Calculated properties

DFT-HSE06 run on SrV2O5 [Pmmn] finished: total magnetic moment per atom = 0.00 μ_B/atom
r²SCAN+U run on monoclinic IrMg2CuO6 [P21/c] finished: shear modulus of elasticity = 64 GPa, elastic modulus (E) = 166 GPa
derived from the RPA on the volume (on r²SCAN's orbitals) run on hexagonal ThSi2 [P6/mmm] finished: thorium mass per unit volume (RPA) = 6.33 g/cm^3
DFT-r2SCAN run on La5Sn3 [P63/mcm], no spin finished: formation energy from the elements = -0.82 eV atom⁻¹
DFT-r2SCAN run on tetragonal Ta2Sr3O7 [I4/mmm] finished: total magnetic moment per atom = 0.00 μ_B/atom
r²SCAN+rVV10 run on hexagonal SnHgCa [P63mc] finished: calculated density = 7.70 g/cm^3, energy above the convex hull of competing phases = -49 meV per atom, E_coh = 2.75 eV atom⁻¹, D(EF) = 0.11 per eV per atom
DFT-r2SCAN run on Ti6CN [P-31c] finished: total magnetic moment per atom = 0.00 μ_B/atom
r²SCAN+rVV10 run on tetragonal BaSe3 [P-421m] finished: total magnetic moment per atom = 0.00 μ_B/atom